| Formula | Symmetry | System | Method | Result |
|---|---|---|---|---|
| GaCrF5 | No. 71 | biaxial ε∥ = +1.5%, (010) plane | GGA-PBEsol | longest Ga bond length in the first coordination shell 1.922 angstrom; (010) out-of-plane strain -0.805 % |
| AlGa2N3 | Cc | -1% uniaxial strain along [100] | GGA-PBEsol | longest Ga bond length in the first coordination shell 1.953 angstrom; strain averaged over the two transverse directions 0.253 % |